Calculations on the (10-10) surface of Pt2NiAl4 (R-3m) (6.0 Å film) with r2SCAN+rVV10 yield an electronic DOS in a window of about ±0.2 eV centered on the Fermi energy of 0.386 states/eV per atom. With DFT-PBEsol, we obtain for Pt$_{4}$Cu$_{3}$Al$_{3}$ (P3m1, trigonal) an electronic DOS in a window of about ±0.2 eV centered on the Fermi energy of 0.382 states/eV per atom. Calculations on the (11$\bar{2}$0) facet of CaLa$_{2}$Ir (R$\bar{3}$m, rhombohedral) (4.1 Å thick layer) with BEEF-vdW yield an electronic DOS in a window of about ±0.2 eV centered on the Fermi energy of 1.246 states/eV per atom. With DFT-r2SCAN, we obtain for a (10-10) film of Zr6PdSe2 (about 13 Å thick (on the ordered crystal's own axes)) an electronic DOS in a window of about ±0.2 eV centered on the Fermi energy of 0.905 states/eV per atom. Calculations on the (10$\bar{1}$0) facet of Sc$_{3}$Pt$_{3}$CuGe$_{2}$ (P$\bar{6}$2m, hexagonal) (17.0 Å thick layer) with r2SCAN+SOC yield an electronic DOS in a window of about ±0.2 eV centered on the Fermi energy of 0.529 states/eV per atom. With HSE06+D3(BJ), we obtain for an ultrathin sheet of ZrVSnSe$_{6}$ (Cm, monoclinic) (N = 2 layers) (remark: doubtful: the cells may be in different spin or electronic states, so their differences needn't come from the stated change) an electronic DOS in a window of about ±0.2 eV centered on the Fermi energy of 0.156 states/eV per atom and a spin polarisation near the Fermi level of 43.79 %. Calculations on the (001) facet of BaPtGa (P2$_{1}$3, cubic) (10.2 Å thick layer) with DFT-HSE06 yield an electronic DOS in a window of about ±0.2 eV centered on the Fermi energy of 0.388 states/eV per atom. With DFT-HSE06, we obtain for the (001) facet of V (Pm$\bar{3}$n, cubic) (6.5 Å thick layer) an electronic DOS in a window of about ±0.2 eV centered on the Fermi energy of 0.955 states/eV per atom. Calculations on the (10$\bar{1}$0) facet of Mo$_{2}$PtC (P$\bar{3}$m1, trigonal) (5.0 Å thick layer) with DFT (LDA) (remark: doubtful) yield an electronic DOS in a window of about ±0.2 eV centered on the Fermi energy of 0.809 states/eV per atom. Calculations on the (10$\bar{1}$0) facet of Nb$_{3}$V$_{3}$Pt$_{2}$ (R32, rhombohedral) (8.1 Å thick layer) with vdW-DF yield an electronic DOS in a window of about ±0.2 eV centered on the Fermi energy of 1.356 states/eV per atom. Calculations on the (100) surface of LaYBi (P4/nmm) (9.2 Å film) with HISS yield an electronic DOS in a window of about ±0.2 eV centered on the Fermi energy of 0.858 states/eV per atom. With SG4, we obtain for the (010) surface of VWAsP (Pmn21) (11.4 Å film) an electronic DOS in a window of about ±0.2 eV centered on the Fermi energy of 0.577 states/eV per atom.